Computed values

Q: What does SevenNet-0 (machine-learned potential) give for AuZnP$_3$ (C2/m) (uniaxial [100] strain of +3%, laterally clamped)?
A: The energy relative to the unstrained structure is 4.846 meV per atom and the uniaxial stress (tension positive) is 2.641 GPa.

Task: estimate the GFN1-xTB (tight binding) result for Si$_6$Ge$_3$CSn$_2$ (Cm) (biaxially strained by -1.5% in the (001) plane).
Answer: energy relative to the unstrained structure 5.321 meV per atom and average in-plane stress (σ$_{xx}$ + σ$_{yy}$)/2 (tensile > 0) -0.744 GPa

Q: What does PBE give for Ge$_3$Si$_3$N$_8$ (Pm) ([100] axis strained uniaxially by -1.5%)?
A: The energy relative to the unstrained structure is 2.006 meV per atom and the uniaxial stress (tension positive) is -3.546 GPa.

Task: estimate the MACE-MPA-0 (machine-learned potential) result for Au$_4$VO$_4$ (I$\bar{4}$2m) ([001] axis strained uniaxially by +3%).
Answer: energy relative to the unstrained structure 2.674 meV per atom and uniaxial stress (tension positive) 1.827 GPa

Q: What does LDA give for InAlN2 (P3m1) (+0.75% biaxial strain in the (0001) plane)?
A: The energy relative to the unstrained structure is 1.370 meV per atom and the average in-plane stress (σ$_{xx}$ + σ$_{yy}$)/2 (tensile > 0) is 2.443 GPa.

Task: estimate the MACE-MPA-0 (machine-learned potential) result for MoRu (P$\bar{6}$m2) (uniaxial [11$\bar{2}$0] strain of +2%, laterally clamped).
Answer: energy relative to the unstrained structure 6.488 meV per atom and uniaxial stress (tension positive) 6.766 GPa

Q: What does MACE-MPA-0+D3(BJ) (machine-learned potential) give for NaTaSO2 (P4/mmm) (+1% biaxial strain in the (110) plane)?
A: The energy relative to the unstrained structure is 2.342 meV per atom and the average in-plane stress (σ$_{xx}$ + σ$_{yy}$)/2 (tensile > 0) is 2.371 GPa.

Q: What does GFN1-xTB (tight binding) give for Ga$_3$AlN$_4$ (P3m1) ((0001) biaxial strain, ε$_∥$ = +1%, ε$_⊥$ = 0)?
A: The energy relative to the unstrained structure is 1.870 meV per atom and the average in-plane stress (σ$_{xx}$ + σ$_{yy}$)/2 (tensile > 0) is 2.286 GPa.

Q: What does rigid-ion Morse (force field) give for GeSi$_3$O$_8$ (Immm) (biaxially strained by +2.25% in the (001) plane)?
A: The energy relative to the unstrained structure is 17.13 meV per atom and the average in-plane stress (σ$_{xx}$ + σ$_{yy}$)/2 (tensile > 0) is 13.63 GPa.

Q: What does PET-OMat-S (machine-learned potential) give for TaNbN$_2$ (Pm) ([100] axis strained uniaxially by +1%)?
A: The energy relative to the unstrained structure is 1.452 meV per atom and the uniaxial stress (tension positive) is 3.885 GPa.

Q: What does PET-OMAD-S (machine-learned potential) give for GaAlPAs (R3m) ((11$\bar{2}$0) biaxial strain, ε$_∥$ = +1%, ε$_⊥$ = 0)?
A: The energy relative to the unstrained structure is 2.373 meV per atom and the average in-plane stress (σ$_{xx}$ + σ$_{yy}$)/2 (tensile > 0) is 1.712 GPa.

Q: What does r2SCAN give for In$_3$AlN$_4$ (Pc) ((001) biaxial strain, ε$_∥$ = +2%, ε$_⊥$ = 0)?
A: The energy relative to the unstrained structure is 11.85 meV per atom and the average in-plane stress (σ$_{xx}$ + σ$_{yy}$)/2 (tensile > 0) is 6.713 GPa.

Q: What does SevenNet-l3i5 (machine-learned potential) give for hexagonal-diamond Ge (biaxially strained by +1.5% in the (0001) plane)?
A: The energy relative to the unstrained structure is 3.207 meV per atom and the average in-plane stress (σ$_{xx}$ + σ$_{yy}$)/2 (tensile > 0) is 1.394 GPa.

Q: What does r2SCAN give for Li$_2$CdSnS$_4$ (Pmn2$_1$) ((001) biaxial strain, ε$_∥$ = +3.6%, ε$_⊥$ = 0)?
A: The energy relative to the unstrained structure is 16.09 meV per atom and the average in-plane stress (σ$_{xx}$ + σ$_{yy}$)/2 (tensile > 0) is 2.880 GPa.

Q: What does LDA give for CaPbTi2O6 (Pmm2) (-1.5% uniaxial strain along [010]) (remark: doubtful: it includes the strain energy of another functional's geometry)?
A: The energy relative to the unstrained structure is 0.782 meV per atom.

Q: What does EAM (force field) give for Au$_3$Cu$_4$ (Imm2) (biaxially strained by +2% in the (001) plane) (remark: doubtful: it relaxed to a cell whose proportions differ from the given one's by over 8%)?
A: The energy relative to the unstrained structure is 6.791 meV per atom and the average in-plane stress (σ$_{xx}$ + σ$_{yy}$)/2 (tensile > 0) is 4.081 GPa.

Q: What does Tersoff (force field) give for SiGe (I$\bar{4}$m2) ([110] axis strained uniaxially by +3%)?
A: The energy relative to the unstrained structure is 6.398 meV per atom and the uniaxial stress (tension positive) is 3.234 GPa.

Task: estimate the PET-MAD-S 1.6 (machine-learned potential) result for Ta$_2$Nb$_2$AsP$_3$ (Cm) (biaxially strained by -1.2% in the (010) plane).
Answer: energy relative to the unstrained structure 4.416 meV per atom and average in-plane stress (σ$_{xx}$ + σ$_{yy}$)/2 (tensile > 0) -3.705 GPa

Q: What does PET-OMat-S+D3(BJ) (machine-learned potential) give for HfGe2TiO8 (Pmm2) (+2% uniaxial strain along [010])?
A: The energy relative to the unstrained structure is 2.306 meV per atom and the uniaxial stress (tension positive) is 3.306 GPa.

Task: estimate the rigid-ion Morse (force field) result for tetragonal ZrO$_2$ ([001] axis strained uniaxially by +1.5%) (remark: doubtful: this method may have relaxed the cell to another structure than the given one).
Answer: energy relative to the unstrained structure 4.825 meV per atom and uniaxial stress (tension positive) 9.311 GPa

Q: What does MACE-MPA-0 (machine-learned potential) give for Pb$_2$Sn$_4$SSe$_5$ (Cm) ([001] axis strained uniaxially by -1%)?
A: The energy relative to the unstrained structure is 0.319 meV per atom and the uniaxial stress (tension positive) is -0.361 GPa.

Q: What does PET-MAD-S 1.6 (machine-learned potential) give for příbramite (CuSbSe$_2$) (Pnma) ((010) biaxial strain, ε$_∥$ = +2.4%, ε$_⊥$ = 0)?
A: The energy relative to the unstrained structure is 6.636 meV per atom and the average in-plane stress (σ$_{xx}$ + σ$_{yy}$)/2 (tensile > 0) is 1.708 GPa.

Q: What does GFN1-xTB (tight binding) give for InP (biaxially strained by -0.5% in the (001) plane)?
A: The energy relative to the unstrained structure is 0.316 meV per atom and the average in-plane stress (σ$_{xx}$ + σ$_{yy}$)/2 (tensile > 0) is -0.394 GPa.

Task: estimate the MACE-MPA-0 (machine-learned potential) result for ScInAlN$_3$ (P3m1) ([11$\bar{2}$0] axis strained uniaxially by +0.75%).
Answer: energy relative to the unstrained structure 0.538 meV per atom and uniaxial stress (tension positive) 2.096 GPa